triclinic MgZr$_6$N (P-1, no. 2), (-112) facet, outermost layer 3 Zr, subsurface MgN / r2SCAN / E$_{vac}$ − E$_F$: 3.51 eV
TmAl2 (Fd-3m), (111) surface, ending in half a plane of Tm over 3 Al / r2SCAN / E$_{vac}$ − E$_F$: 2.76 eV
NbH (Cccm), (110) surface, ending in Nb over NbH2 / r2SCAN / E$_{vac}$ − E$_F$: 3.95 eV
hexagonal LaZn$_5$ (P6/mmm, no. 191), (10-10) facet, outermost layer LaZn, subsurface Zn / r2SCAN / E$_{vac}$ − E$_F$: 3.04 eV
orthorhombic ScMn$_2$BC (Cmcm, no. 63), (001) facet, outermost layer a half-occupied layer of ScB, subsurface Mn / r2SCAN / E$_{vac}$ − E$_F$: 3.14 eV
tetragonal Fe$_3$Co$_4$Ge (P4/mmm, no. 123), (001) facet, outermost layer FeGe, subsurface 2 Co / r2SCAN / E$_{vac}$ − E$_F$: 4.12 eV
YCo4B (P6/mmm), (10-11) surface, ending in Y over Co / r2SCAN / E$_{vac}$ − E$_F$: 3.18 eV
trigonal ScRh$_3$Ga$_2$ (P-3m1, no. 164), (11-20) facet, outermost layer ScRh$_3$Ga$_2$, subsurface ScRh$_3$Ga$_2$ / r2SCAN / E$_{vac}$ − E$_F$: 4.47 eV
cubic Sr$_3$InO (Pm-3m, no. 221), (111) facet, outermost layer a half-occupied layer of O, subsurface Sr$_3$In / r2SCAN+rVV10 / E$_{vac}$ − E$_F$: 3.30 eV
cubic AlCr$_5$Se$_8$ (F-43m, no. 216), (111) facet, outermost layer a half-occupied layer of Cr, subsurface Al / r2SCAN / E$_{vac}$ − E$_F$: 4.73 eV
ThCr2Si2-type BaNi$_2$As$_2$, (101) facet, outermost layer As, subsurface Ni / r2SCAN / E$_{vac}$ − E$_F$: 4.13 eV
monoclinic Sc$_6$C$_2$NS$_3$ (C2/m, no. 12), (131) facet, outermost layer 3 Sc, subsurface C$_2$NS$_3$ / r2SCAN / E$_{vac}$ − E$_F$: 3.11 eV
tetragonal LaInO (P4/nmm, no. 129), (100) facet, outermost layer LaInO, subsurface LaInO / r2SCAN / E$_{vac}$ − E$_F$: 2.35 eV
Ti5Sn3 (P63/mcm), (10-12) surface, ending in Sn over Ti / r2SCAN / E$_{vac}$ − E$_F$: 4.28 eV
Cu4Si (I4/m), (101) surface, ending in Cu over Cu and Si / r2SCAN / E$_{vac}$ − E$_F$: 4.34 eV
tetragonal LaCu$_2$Si$_2$ (I4/mmm, no. 139), (103) facet, outermost layer Cu, subsurface Si / r2SCAN / E$_{vac}$ − E$_F$: 3.84 eV
orthorhombic Mg$_2$Au$_3$Al (Cmmm, no. 65), (130) facet, outermost layer Au, subsurface Au and Mg$_2$Al / r2SCAN / E$_{vac}$ − E$_F$: 4.66 eV
monoclinic Mg$_8$Rh$_2$Pd (C2/m, no. 12), (11-1) facet, outermost layer Mg, subsurface Mg and Mg / r2SCAN / E$_{vac}$ − E$_F$: 3.28 eV
monoclinic Y$_6$C$_2$PSe$_3$ (C2/m, no. 12), (20-1) facet, outermost layer a half-occupied layer of Se, subsurface 2 Y / r2SCAN / E$_{vac}$ − E$_F$: 4.85 eV
beta-dimolybdenum nitride, (101) facet, outermost layer MoN, subsurface Mo / r2SCAN / E$_{vac}$ − E$_F$: 3.87 eV; vs measured: Mo2N (phase not stated): work function = 5.33 eV
tetragonal Gd$_2$Cu$_2$In (P4/mbm, no. 127), (100) facet, outermost layer Gd, subsurface Cu / r2SCAN / E$_{vac}$ − E$_F$: 3.11 eV
hexagonal Y$_3$Ru$_4$Al$_{12}$ (P6$_3$/mmc, no. 194), (10-10) facet, outermost layer 2 Y, subsurface 4 Al / r2SCAN / E$_{vac}$ − E$_F$: 3.33 eV
PdAuF4 (C2/c), (11-1) surface, ending in half a plane of F over F and F / r2SCAN / E$_{vac}$ − E$_F$: 7.09 eV
cubic ScNi$_4$Sn (F-43m, no. 216), (110) facet, outermost layer ScNi$_2$Sn, subsurface 2 Ni / r2SCAN / E$_{vac}$ − E$_F$: 3.97 eV